According to DFT-LDA, a FeNiB2(010) slab (space group Pmn2_1, #31) (film 10.1 angstroms in thickness) (remark: doubtful) has a mean distance to the nearest neighbour of 1.927 Å, a distance between the film's outermost nuclei of 8.973 Å and a shortest distance between two atoms of 1.799 Å. At the GGA-PBE level, a TiGeSi(110) slab (space group F222, #22) (film 8.5 angstroms in thickness) shows a mean distance to the nearest neighbour of 2.549 Å, a distance between the film's outermost nuclei of 7.619 Å and a shortest distance between two atoms of 2.503 Å.